Calculated properties

r2SCAN+rVV10 gives tetragonal (P42/nmc) Hf0.5Zr0.5O2 with Mg on 3.12% of the cation sites and Ta on 6.25% of the cation sites (stress-free, one quasi-random Zr15Hf14Ta2MgO64 cell) (remark: the tetragonal cell is distorted, and is tetragonal only on average) a volume per cation site of 33.29 Å³.

r2SCAN+rVV10 predicts that Ba+W co-substituted HfO2 with the tetragonal P42/nmc structure (cation-site fractions: 3.12% Ba, 3.12% W) (stress-free, one quasi-random Hf30BaWO64 cell) (remark: not checked against measurements; the tetragonal cell is distorted, and is tetragonal only on average) has a shortest pseudocubic lattice parameter of 5.081 Å, an intermediate axis length of the pseudocubic unit cell of 5.092 Å and a longest pseudocubic lattice parameter of 5.208 Å.

DD-r2SCAN predicts that Ru_{Ge} in rutile GeO2 (net spin 2 μB at charge 0 and 1 μB at charge -1) (remark: such values missed their lab check) has an emission FWHM at 0 K for electron capture in charge state 0 of 0.60 eV and a luminescence band width at 0 K for capture of a hole by the defect with charge -1 of 0.60 eV.

r2SCAN predicts that a Zn atom (bonded to 4 O; 3.08 Å from the defect) at an O vacancy with one H 4.0 Å away (charge +1; as H on metal; the missing O was bonded to 3 Ga; the metals nearest to the vacant site are Ga at 1.7 Å, Ga at 2.1 Å, Ga at 2.4 Å, Ga at 3.0 Å and Ga at 3.4 Å) in amorphous Ga-Zn oxide (Ga:Zn = 5:1) (remark: such values missed their lab check; a learned potential made the glass; includes a lasting rearrangement of the glass) has an electric quadrupole interaction constant C_Q(⁶⁷Zn) of -13.2 MHz and an asymmetry parameter η of the electric field gradient tensor of 0.67.

HSE06 predicts that Co on Hf's site in HfZrO4 (Pc) (polar orthorhombic phase, Hf and Zr in alternate (001) planes, charge -1, spin 2, about C1 symmetry, nucleus: Zr with 7 O at 2.00 to 2.29 Å, 3.54 Å from the atom with the most spin) (remark: not checked against measurements; the sign means little, as η is near 1) has a ⁹¹Zr quadrupole coupling constant CQ of -23.4 MHz and a ηQ of 0.94.

RPBE//rev-vdW-DF2 gives dissociation of adsorbed SiCl2I2 into SiClI2* and Cl* on Si-terminated Mo5Si3(110) (remark: DFT didn't follow the whole path; the reactant is unbound in this method, so this means little) an Ea from the adsorbed reactant of 0.07 eV.

r2SCAN gives a N_{O}-Al_{Hf} pair in ferroelectric orthorhombic HfO2 (charge +3, at a 3-fold site of O, C1 symmetry, local vibrational mode: the highest of 2) a fractional contribution of the defect's nitrogen atom to the kinetic energy of the mode of 0.58, a fraction of the mode's kinetic energy on one O atom 1.34 Å from the defect N atom of 0.27 and a fraction of the mode's kinetic energy on one O atom 1.36 Å from the defect N atom of 0.13.

PW6B95-D3(BJ)//ωB97X-D3(BJ) gives In(CH3)(NH2)2 + NH3 → In(NH2)3 + CH4 (gas-phase protonolysis) (remark: the same calculation in ωB97M-V missed its lab check on activation energies) an enthalpic barrier at 298 K from infinitely separated reactants along the singlet reaction path of 105.2 kJ mol⁻¹.

optB86b-vdW gives a stack of two WSSe monolayers with opposing dipoles (Se-W-S/S-W-Se) in the AbA BcB arrangement (under a vertical pressure of 1 GPa, sites lettered from the bottom, anions in capitals) (remark: not checked against measurements; sensitive to the choice of valence shells) a vertical distance between the nearest atomic planes of adjacent layers of 2.913 Å.

optB88-vdW//rev-vdW-DF2 predicts that OOH* → O2* + H* on Pt(111) (remark: not checked against measurements) has a reaction energy with each species adsorbed separately of 0.07 eV.

r2SCAN on r2SCAN+rVV10 geometries predicts that a surface W atom (bonded to O and 10 W, and to Zn of the adsorbate; 1.2 Å below the adsorbate-free surface's top heavy atom; one of 2 alike) beside the adsorbed product of the step ZnEt2 → ZnEt* + Et* on half-monolayer (2×1) phase of O in triply coordinated sites on W(110) (coverage 0.88 per nm²) (remark: the product may have lower forms) has a Bader charge on W in the ground state of 0.33 e, a q_Bader(W) with the core hole (hole charge included) of -0.24 e and an initial-state W 4f7/2 CLS range over like atoms (max − min) of 0.09 eV.

RPBE//rev-vdW-DF2 gives H2 adsorbed on (111)-oriented iridium after prior adsorption of 1.2 C₅H₅ groups per nm² (1.61 nm² cell) (remark: the same calculation in rev-vdW-DF2 missed its lab check on clean surfaces) an adsorption energy E_ads (negative = bound) of 0.01 eV.

HISS gives S at the O site near the interface of a-Al2O3 on ML MoS2 (1.4 Å into the amorphous Al2O3 from interface 1, at a site bonded to 3 Al, Fermi level at the VBM of monolayer MoS2, against orthorhombic S8 and O2 molecules) (remark: one site in one model; not converged with the cell's size; not checked against measurements) an E^f (q = 0) of 3.41 eV.

r2SCAN+rVV10 gives a 2-atom Zn cluster on single-layer hexagonal BN (lowest form found, unreacted with the surface) (remark: this method missed its lab check) a −E_form per atom of the adsorbed cluster, relative to isolated adatoms (positive = stable) of 0.05 eV, a single-atom removal energy, referenced to an isolated adatom on the surface of 0.09 eV, a formation energy per atom with respect to bulk metal of 1.50 eV and a mean adsorption energy per atom relative to free atoms (positive = exothermic) of 0.19 eV.

r2SCAN predicts that C on O's site with added H near the interface of amorphous Al2O3 on amorphous InGa3Zn2O8 (5.9 Å into the amorphous InGa3Zn2O8 from interface 1) (remark: one site in one model; one charge is only metastable; the glass itself may hold the carrier; the passivant doesn't stay bonded at the defect; includes a wider rearrangement of the stack; an unsure charge correction; the same calculation in HSE06 missed its lab check) has an Et − Ev (+5/+1), a-InGa3Zn2O8 of 2.16 eV.

r2SCAN predicts that vacancy-mediated migration of Sn in B2Zr (P6/mmm) (on Zr's site, paired with a vacancy of Zr, rich limits set by the pure elements or spontaneous vacancies, ignoring other compounds) (remark: this method missed its lab check; may not be converged with the cell's size; diffusion in real samples may be far faster) has an activation energy of diffusion with equilibrium vacancies, Zr-rich of 9.77 eV and an activation energy of diffusion with equilibrium vacancies, B-rich of 6.58 eV.

ωB97X-D3(BJ) gives gaseous SnCl2I2 a dipole moment of 1.55 D.

r2SCAN on HSE06 geometries predicts that Ge on Y's site next to Ge on Y's site in cubic Y2O3 (Ia-3) (charge +1, spin 1/2, on the Y site with 6 O at a mean 2.28 Å and the Y site with 6 O at a mean 2.28 Å, about C1 symmetry, nucleus: O with 1 Ge at 1.82 Å and 2 Y at 2.26 to 2.32 Å, 1.82 Å from the atom with the most spin) (remark: this charge is never the stable one; in a test radical the isotropic part was over 25% off the all-electron value) has an isotropic ¹⁷O HFCC of -49.4 MHz and a uniaxial hyperfine constant b of the oxygen-17 nucleus (A∥ = a + 2b) of -15.2 MHz.

B2GP-PLYP-D3(BJ)//ωB97X-D3(BJ) gives the gas-phase ion-pair formation e⁻ + Mg(NHMe)(NEtMe) → Mg(NEtMe)⁻ + NHMe⁺ (rearranged) + e⁻ (remark: not checked against measurements) a reaction threshold energy from thermochemistry at 0 K of 8.08 eV.

rev-vdW-DF2 predicts that SiH2I on Co/Si-terminated CoSi(100) in the presence of preadsorbed PF3 (4.3 × 10¹⁴ cm⁻²) (1.17 nm² cell) has a shortest Si-Co distance (adsorbate Si, surface Co) of 2.27 Å, a maximum Si-H bond length within the adsorbate of 1.51 Å and a d_Si–I of the adsorbed species of 2.49 Å.

HISS predicts that a vacancy of In next to interstitial H in InGaZnO4 (P2/m) (with its cations ordered, on the In site with 6 O neighbours at a mean 2.19 Å, net spin 2 μB at charge +2 and 1 μB at charge +1) (remark: the same atoms are lower as another defect; such values missed their lab check) has an Eem for electron capture at q = +2 (vertical, if radiative) of 0.61 eV and a vertical optical transition energy for hole ionization at q = +2 of 3.43 eV.

HSE06-D3(BJ) on r2SCAN+rVV10 geometries predicts that one Br atom on free-standing graphene with a single C vacancy whose 3 rim atoms are replaced by N (remark: r2SCAN+rVV10 missed the one such barrier measured; bonds of the sheet break open; partly strain, at r2SCAN+rVV10's lattice constant) has a transition-state energy ETS for penetration (isolated-atom reference) of 5.64 eV, an energy at the through-sheet transition state with respect to half a Br2 molecule of 6.79 eV and a saddle-point energy for passage through the sheet, relative to the pristine-sheet adatom of 6.22 eV.

HSE06 predicts that a missing oxygen atom with 2 added hydrogen atoms near the interface of SiO2 with the polar faces of GaN (0.7 Å into the amorphous SiO2 from interface 1, the Ga face, (0001), of GaN against SiO2) (remark: one site in one model; one charge is only metastable; the passivant doesn't stay bonded at the defect; this method missed its lab check) has an ε(+3/+2) − E_VBM, GaN of -0.80 eV.

r2SCAN predicts that V_{Al} in θ-Al2O3 (C2/m) (on the Al site with 4 O neighbours at a mean 1.77 Å, net spin 3 μB at charge 0 and 2 μB at charge -1) (remark: the spin is unsure) has an offset ΔQ of the potential energy curve minima for charge states 0 and -1 of 1.42 amu^½ Å and a ΔR_max between charge states 0 and -1 of 0.14 Å.

r2SCAN ΔSCF predicts that an O_{i}-Mo_{In} pair in bixbyite In2O3 (charge +3, on the In site with 6 O at 2.13 to 2.23 Å, atom: In with 6 O at 2.08 to 2.41 Å, 3.3 Å from the defect) (remark: such values missed their lab check, which had only other elements) has an In 3d BE shift referenced to the same crystallographic site in the pristine host of 1.26 eV, an In 3d XPS chemical shift vs. the mean of all indium sites in the defect-free crystal of 1.27 eV, an initial-state term of ΔEB(In 3d) (defective minus perfect crystal, same site) of 1.30 eV and a final-state contribution to the In 3d core-level shift relative to the same site in the perfect crystal of -0.04 eV.

r2SCAN+rVV10 gives the reaction O-H* + Si2Cl6 → O-Si(SiCl3)Cl2* + HCl (first ligand exchange; SiCl3 = trichlorosilyl) on α-quartz SiO2(0001) hydroxylated with 9.7 geminal silanols per square nanometre (1.44 nm² cell) (remark: the saddle covers only part of the step) a νi(TS), lower bound of 69 1/cm.

harmonic transition-state theory on optB88-vdW//rev-vdW-DF2 gives the reaction Ni(dmap)2* → Ni(CH3N(CH3)CH2C(CH3)O)(dmap)* + H* on Al/Ni-terminated NiAl(110) precovered with 11.0 H per nm² (1.64 nm² cell, dmap: 1-dimethylamino-2-propoxide) (remark: the same calculation in rev-vdW-DF2 missed its lab check on clean surfaces' barriers; the saddle has no imaginary mode on a rigid slab; any barrier to entering the layer is left out; may be too fast, as any rise to the separated fragments isn't counted) a log₁₀ of the reaction probability per gas-surface collision at 300 °C, without blocking by the layer of -0.2.

RPBE-D3//r2SCAN+rVV10 predicts that MeOH adsorbed on AlN(10-10), with one OH on each top Al and one H on each top N (coverage 1.08 per nm², intact) (remark: not checked against measurements; the surface is metastable, as it has a lower form) has an adsorption energy (negative if bound) of -0.56 eV.

PBE0-D3(BJ) gives gaseous CH3C(CH3)NCHCH2 an electric dipole moment of 2.20 D, a highest occupied molecular orbital (HOMO) level of -6.79 eV, a calculated HOMO-LUMO gap of 5.90 eV, a zero-point correction of 339.3 kJ mol⁻¹ and a standard molar entropy S°_m(298 K) of 348 J/(mol K).

PBE0-D3(BJ) on r2SCAN+rVV10 geometries gives the reaction Si-CH3 + H2S → Si-SH + CH4 of one molecule with one Si-CH3 bond in organosilicate glass (SiCOH) with one methyl group to three Si (modelled as Si30C10O55H30) (at one 1.83 Å bond picked as typical, with the attacked Si bonded to 3 O and 1 C, and the leaving C to 3 H and 1 Si at angles of 110°, 111° and 112° to the bond) (remark: barely checked against measurements; the glass is a bond-switching model; probably about 0.2 eV too low, to judge by coupled cluster on molecules) a transition-state energy relative to the gas-phase molecule and pristine glass of 2.37 eV and an Ea (from the molecule's lowest state next to the bond) of 2.83 eV.

optB86b-vdW predicts that PtSSe(S-Pt-Se)/GaS in AbbA BaC stacking, PtSSe on top and its atoms listed from the bottom (sites lettered from the bottom, anions in capitals, strained to a common lattice) (remark: not checked against measurements) has an out-of-plane potential difference (top minus bottom, in vacuum) of 598.1 mV, an interlayer shear phonon frequency with the layers treated as rigid of 14.8 1/cm and an interlayer breathing frequency ωLB in the rigid-layer model of 30.0 1/cm.

r2SCAN gives cleavage along the (100) plane of AlTi (P4/mmm) (L10 structure, cut between atomic planes 1.99 Å apart, with Ti and Al outermost on both sides) (remark: r2SCAN probably overstates the clean faces' magnetism) an unrelaxed separation energy at an opening displacement of 1.05 Å of 1.846 J m⁻², an unrelaxed separation energy at an opening displacement of 1.4 Å of 2.418 J m⁻², an unrelaxed separation energy at an opening displacement of 1.9 Å of 2.902 J m⁻², an unrelaxed separation energy at an opening displacement of 2.6 Å of 3.216 J m⁻², an unrelaxed separation energy at an opening displacement of 3.6 Å of 3.383 J m⁻² and an unrelaxed cleavage energy at full separation of 3.445 J m⁻².